* BiCu3Ni4O12 (space group Im-3, No. 204): r²SCAN+U avg. Bader charge (Bi) 2.04 e, avg. Bader charge (Cu) 1.31 e, avg. Bader charge (Ni) 1.48 e, avg. Bader charge (O) -0.99 e
* Ca3In4Rh4 (space group I-43m, No. 217): DFT-r2SCAN avg. Bader charge (Ca) 1.41 e, avg. Bader charge (Rh) -0.93 e, avg. Bader charge (In) -0.13 e
* Y2Pt3Si5 (space group Ibam): DFT-r2SCAN avg. Bader charge (Y) 1.76 e, avg. Bader charge (Pt) -1.97 e, avg. Bader charge (Si) 0.48 e
* Ga2PdPtZr2 (space group P-6m2, No. 187): DFT-r2SCAN avg. Bader charge (Zr) 1.50 e, avg. Bader charge (Pd) -1.18 e, avg. Bader charge (Pt) -1.66 e, avg. Bader charge (Ga) -0.08 e
* Mg7Sn (space group I4/mmm): DFT-r2SCAN avg. Bader charge (Mg) 0.49 e, avg. Bader charge (Sn) -3.40 e
* C10H8FNO2S (space group P-1): r²SCAN+rVV10 avg. Bader charge (C) 0.12 e, avg. Bader charge (H) 0.11 e, avg. Bader charge (O) -1.37 e, avg. Bader charge (N) -1.25 e, avg. Bader charge (S) 2.68 e, avg. Bader charge (F) -0.68 e
* AlAuBaSn2 (space group I4mm, No. 107): DFT-r2SCAN avg. Bader charge (Ba) 1.27 e, avg. Bader charge (Au) -1.44 e, avg. Bader charge (Al) 0.95 e, avg. Bader charge (Sn) -0.39 e
* Fe2Mo3NaO12 (space group P-1, No. 2): r²SCAN+U avg. Bader charge (Na) 0.91 e, avg. Bader charge (Fe) 1.81 e, avg. Bader charge (Mo) 2.78 e, avg. Bader charge (O) -1.07 e
* Np2PaRb3Te6 (space group C2/m, No. 12): r²SCAN+rVV10 avg. Bader charge (Rb) 0.77 e, avg. Bader charge (Pa) 1.84 e, avg. Bader charge (Np) 1.64 e, avg. Bader charge (Te) -1.24 e
* NaCuZrTe3 (space group Pnma): r²SCAN+rVV10 avg. Bader charge (Na) 0.86 e, avg. Bader charge (Cu) 0.14 e, avg. Bader charge (Zr) 1.79 e, avg. Bader charge (Te) -0.93 e
* C14H12CdN4OS2 (space group C2/c): r²SCAN+rVV10 avg. Bader charge (Cd) 1.25 e, avg. Bader charge (C) 0.19 e, avg. Bader charge (O) -1.19 e, avg. Bader charge (N) -1.30 e, avg. Bader charge (H) 0.19 e, avg. Bader charge (S) 0.11 e
* C16H19N2Sb (space group P-1, No. 2): r²SCAN+rVV10 avg. Bader charge (N) -1.42 e, avg. Bader charge (H) 0.04 e, avg. Bader charge (C) 0.02 e, avg. Bader charge (Sb) 1.66 e
* CaRh6Y5 (space group Immm, No. 71): DFT-r2SCAN avg. Bader charge (Ca) 1.28 e, avg. Bader charge (Y) 1.61 e, avg. Bader charge (Rh) -1.55 e
* Se2TeZr (space group P2_1/m, No. 11): r²SCAN+rVV10 avg. Bader charge (Zr) 1.92 e, avg. Bader charge (Te) -0.18 e, avg. Bader charge (Se) -0.87 e
* Co3FeGe (space group Cmcm, No. 63): DFT-r2SCAN avg. Bader charge (Fe) 0.40 e, avg. Bader charge (Co) -0.10 e, avg. Bader charge (Ge) -0.10 e
* Cd2F9K3Pb (space group P-3m1, No. 164): DFT-r2SCAN avg. Bader charge (K) 0.91 e, avg. Bader charge (Pb) 1.60 e, avg. Bader charge (Cd) 1.48 e, avg. Bader charge (F) -0.81 e
* Y3Co (space group Pnma): DFT-r2SCAN avg. Bader charge (Y) 0.91 e, avg. Bader charge (Co) -2.72 e
* Ni9Sn2Sb (space group P4/mmm): DFT-r2SCAN avg. Bader charge (Ni) -0.17 e, avg. Bader charge (Sn) 0.57 e, avg. Bader charge (Sb) 0.35 e
* Na3Pu3Se8Sn (space group R-3m, No. 166): r²SCAN+rVV10 avg. Bader charge (Na) 0.86 e, avg. Bader charge (Pu) 1.75 e, avg. Bader charge (Sn) 1.29 e, avg. Bader charge (Se) -1.14 e
* MnO6PtSb (space group Pc, No. 7): r²SCAN+U avg. Bader charge (Mn) 1.92 e, avg. Bader charge (Pt) 1.72 e, avg. Bader charge (Sb) 3.05 e, avg. Bader charge (O) -1.11 e
* Mn6O12Ta (space group R-3, No. 148): r²SCAN+U avg. Bader charge (Mn) 1.87 e, avg. Bader charge (Ta) 3.01 e, avg. Bader charge (O) -1.19 e
* Hf2MnZn (space group P4/mmm, No. 123): DFT-r2SCAN avg. Bader charge (Hf) 1.19 e, avg. Bader charge (Mn) -1.30 e, avg. Bader charge (Zn) -1.07 e
* RhRuScZr (space group F-43m, No. 216): DFT-r2SCAN avg. Bader charge (Sc) 1.56 e, avg. Bader charge (Zr) 1.58 e, avg. Bader charge (Ru) -1.54 e, avg. Bader charge (Rh) -1.59 e
* AlC4Sc3 (space group Immm, No. 71): DFT-r2SCAN avg. Bader charge (Sc) 1.62 e, avg. Bader charge (Al) 1.67 e, avg. Bader charge (C) -1.63 e
* As4Na2SnZn3 (space group Cm, No. 8): DFT-r2SCAN avg. Bader charge (Na) 0.85 e, avg. Bader charge (Zn) 0.54 e, avg. Bader charge (Sn) 0.77 e, avg. Bader charge (As) -1.02 e
* C8H12N2O6 (space group P21/c): r²SCAN+rVV10 avg. Bader charge (C) 1.00 e, avg. Bader charge (H) 0.16 e, avg. Bader charge (O) -1.21 e, avg. Bader charge (N) -1.31 e
* Ba2FeO6Y (space group Fm-3m, No. 225): r²SCAN+U avg. Bader charge (Ba) 1.57 e, avg. Bader charge (Y) 2.17 e, avg. Bader charge (Fe) 2.02 e, avg. Bader charge (O) -1.22 e
* YHfAl (space group P4/nmm): DFT-r2SCAN avg. Bader charge (Y) 1.50 e, avg. Bader charge (Hf) 0.30 e, avg. Bader charge (Al) -1.80 e
* Ce6NO5 (space group C2/m, No. 12): DFT-r2SCAN avg. Bader charge (Ce) 1.51 e, avg. Bader charge (O) -1.45 e, avg. Bader charge (N) -1.84 e
* AlMoO7V (space group Pnma, No. 62): DFT-r2SCAN avg. Bader charge (Al) 2.62 e, avg. Bader charge (V) 2.27 e, avg. Bader charge (Mo) 2.83 e, avg. Bader charge (O) -1.10 e
* BaGeInRh (space group P4/nmm, No. 129): DFT-r2SCAN avg. Bader charge (Ba) 1.24 e, avg. Bader charge (Rh) -0.58 e, avg. Bader charge (In) -0.40 e, avg. Bader charge (Ge) -0.26 e
* Co8TaZr3 (space group R3m, No. 160): DFT-r2SCAN avg. Bader charge (Zr) 1.43 e, avg. Bader charge (Ta) 0.81 e, avg. Bader charge (Co) -0.64 e